First-principles data

formula  system  functional  remark  overall reaction energy per atom removed [eV]
NiF2(110)  reaction Ni* + 2 F* + 2 pyridine(g) → Ni vacancy + NiF2(py)2(g) (py = pyridine) at a top Ni atom (originally bonded to 5 F), 1.20 nm² cell  r²SCAN+rVV10  not checked against measurements; a structure isn't fully relaxed; another spin state is close in energy  2.70